At the r2SCAN level, an In atom (neighbours O at 2.08, 2.09, 2.14, 2.25, 2.30 and 2.47 Å; nearest metal Zn at 3.19 Å; 5.2 Å from the defect) at an O vacancy (charge +1; the missing O was bonded to 2 In, 1 Ga and 1 Zn; nearest metals Ga at 1.7 Å, In at 2.4 Å, Zn at 2.6 Å, In at 2.8 Å and Zn at 3.2 Å) in non-crystalline InGaZnO4 (remark: not checked against measurements; a learned potential made the glass; this method's Ga and In couplings were 30 to 70% too small in two measured radicals; the isotropic part lacks core polarization; this form is never the stable one in HSE06) shows an isotropic ¹¹⁵In hyperfine coupling of 59.7 MHz, a principal ¹¹⁵In hyperfine value (smallest in size) of 58.3 MHz, a principal ¹¹⁵In hyperfine value (middle in size) of 58.4 MHz and a principal ¹¹⁵In hyperfine value (largest in size) of 62.3 MHz.